DFT results

| Formula | Symmetry | System | Theory | Remark | Result |
|---|---|---|---|---|---|
| Al₅As₃BN₃ | P3m1 | - | HSE | - | density of electronic states g(E) within roughly 0.4 eV on either side of the Fermi level 0.058 states/eV per atom |
| ordered YIn₀.₂Al₀.₈(110) surface | P4/mmm | 10.1 Å thick film | PET-OMAD-S (machine-learned potential) | - | γ_surf 1.1 J/m^2 |
| FH₃K₂Mg(100) surface | Immm | 9.9 Å thick film | LDA | doubtful: it includes the strain energy of another functional's geometry | γ_surf 0.5 J/m^2 |
| Sc₆SiZn₅ | Cmmm | neutral V_Sc (8-fold site), cell size N_atoms = 36 | GGA-PBEsol | - | density of electronic states g(E) within roughly 0.4 eV on either side of the Fermi level 0.772 states/eV per atom |